crystal & symmetry & case & theory & theoretical energy band gap [eV] \\
\hline
AgCuAl$_2$ & R3m, No. 160 & (11$\bar{2}$0) facet, 4.3 Å thin film & DFT-PBEsol & 0.00 \\
Hg$_2$ZnS$_2$Se & P3m1, No. 156 & (11$\bar{2}$0) facet, 8.3 Å thin film & HSEsol & 1.73 \\